With HSE06, we obtain for MgCd4Te5 in I-4m2 (-3% biaxial strain in the (001) plane, other dimensions held) a calculated smallest direct gap of 1.975 eV, an energy relative to the unstrained cell of 17.77 meV/atom and a mean in-plane stress, positive in tension of -2.891 GPa. With r2SCAN, we obtain for MgAg$_{2}$SnTe$_{4}$ in #82 a calculated smallest direct gap of 0.648 eV.